Computed values

α-cristobalite SiO<sub>2</sub>(101) slab bearing 4.9 single silanols (≡Si-OH) per square nanometer of surface, band of the antisymmetric Mo-Cl stretch of Cl bonded to Mo (mixed with the skeletal bend at Mo bonded to two Cl, N and two O; one mode per cell) at the reacting site after the step O-MoOCl3* + NH3 → O-MoOCl2(NH2)* + HCl (earlier: MoOCl4 binds at O-H and loses Cl as HCl), 1.6 nm² per periodic cell / PBEsol (remark: the product may have lower forms) / mean bond length ⟨r⟩ of the stretching bonds: 2.386 angstrom